Calculations on a potassium-for-zinc substitution in ordered inverse spinel Zn<sub>2</sub>SnO<sub>4</sub> (P4<sub>1</sub>22) (on the 4c site with 4 O neighbours at a mean 1.99 Å) with r2SCAN yield a r_min(K–O), charge state q = 0 of 2.30 Å, a potassium displacement from the lattice site in the 0 charge state of 0.11 Å, a r_min(K–O), charge state q = -1 of 2.30 Å and a potassium displacement from the lattice site in the -1 charge state of 0.03 Å.
Calculations on K on the Ce site (K_Ce) in ceria (CeO₂) (#225) with r2SCAN yield a r_min(K–O), charge state q = +1 of 2.56 Å, a potassium displacement from the lattice site in the +1 charge state of 0.20 Å, a r_min(K–O), charge state q = -1 of 2.52 Å, a potassium displacement from the lattice site in the -1 charge state of 0.09 Å, a r_min(K–O), charge state q = -3 of 2.56 Å and a potassium displacement from the lattice site in the -3 charge state of 0.00 Å.